Si(001)-2×1 with all other surface sites capped by H, band of the antisymmetric N-H stretch of NH2 bonded to Ge (one mode per cell) at the reacting site after the step NH3(g) → NH2* + H* (at the two atoms of one dimer (bare Ge and bare Ge)), 2.4 nm² supercell by rev-vdW-DF2 (remark: not checked against measurements; the product may have lower forms) → infrared intensity (per cell, field normal to the surface) 0.0 km/mol